First-principles data

EV93 predicts that high-temperature barium metasilicate has a mean electronic relative permittivity of 2.912 and a long-wavelength refractive index (mean over directions) of 1.707. Experimentally, BaSiO3 (P212121) has a refractive index of 1.67.

rMS-RPBEl gives PtAuAl4 [P4/mmm] (remark: doubtful: the cell and its end members may not have kept one structure) an energy of mixing from AuAl2 and PtAl2 in the Fm-3m structure of 1.358 meV/atom.